{"compound": "p(2×2)-reconstructed Si(100) slab (initially adsorbate-free, tilted dimers) with H added at a surface density of 6.8 nm⁻²", "system": "recoil ejection of H from the surface, one trajectory with 3.707 eV imparted along the outward normal to the topmost atom, H, held to the surface by 1 H-Si bond, 1.18 nm² surface cell at 0 K", "method": "r²SCAN molecular dynamics", "out-of-plane kinetic energy of the hydrogen atom at 2.13 fs [eV]": 2.62, "out-of-plane kinetic energy of the hydrogen atom at 4.92 fs [eV]": 1.22, "out-of-plane kinetic energy of the hydrogen atom at 9.08 fs [eV]": 0.53, "out-of-plane kinetic energy of the hydrogen atom at 15 fs [eV]": 0.26}